First-principles data

Compound, System, Method, Remark, Lowest formation energy plus long-range migration barrier (charge +1) [eV]
a-In-Ga-O (In:Ga = 1:2) containing an H_i defect, "180-atom sample no. 1, Fermi level at the conduction band minimum, against ½H2", DFT (r2SCAN), "a learned potential made the glass; the activation energy is too high, to judge by measurements", 0.30